{"formula": "Rb2WClI3Br2", "sg": "Cm", "xc": "r²SCAN", "DOS within ~0.4 eV of E_F [states/eV per atom]": 0.806}
{"formula": "AuPd₂Pt", "sg": "C2/m", "case": "lithium atom occupying a gold lattice site (Li_Au), 1/9 substitution", "xc": "HSE06", "DOS within ~0.4 eV of E_F [states/eV per atom]": 0.826}
{"formula": "Y₈PSe₄S₃", "sg": "R3̄m", "case": "neutral selenium self-interstitial (Seᵢ), cell size N_atoms = 32", "xc": "optB88-vdW", "DOS within ~0.4 eV of E_F [states/eV per atom]": 0.363}
{"formula": "SnSi₅C₃Ge₃", "sg": "Pmm2", "case": "neutral tin-on-silicon antisite defect (Sn_Si) (site 4 of 5), cell size N_atoms = 48", "xc": "HSE06", "DOS within ~0.4 eV of E_F [states/eV per atom]": 0.050}
{"formula": "Zn₂AuY₄Mg", "sg": "R3̄m", "xc": "r2SCAN+SOC", "DOS within ~0.4 eV of E_F [states/eV per atom]": 0.679}
{"formula": "Ga₂Pd₉NiMn₂", "sg": "Cm", "case": "short dopant–dopant distance", "xc": "r²SCAN", "DOS within ~0.4 eV of E_F [states/eV per atom]": 0.524, "degree of spin polarisation around E_F [%]": -27.39, "largest on-site spin moment [μB]": 4.252}
{"formula": "HfTa2SnSe8", "sg": "P2/m", "case": "neutral Ta-on-Se antisite (next to 1 Sn and 2 Ta), 36-atom cell", "xc": "r²SCAN", "DOS within ~0.4 eV of E_F [states/eV per atom]": 0.273}
{"formula": "La2AuGe", "sg": "P4/mmm", "case": "In substituting for Au, 1 in 8", "xc": "HSE06", "remark": "doubtful: it relaxed to a cell whose proportions differ from the given one's by over 8%", "DOS within ~0.4 eV of E_F [states/eV per atom]": 0.654}